First-principles data

MACE-MPA-0 (machine-learned potential) predicts that trigonal MnZnTe₂ (space group P3̄m1) has a lowest ω_opt(Γ) (< 0 if imaginary) of 49.39 cm^-1.

PBEsol+D3(BJ) gives tetragonal AlBP₂ (space group P4̄m2) an enthalpy of formation of -0.2 eV/atom.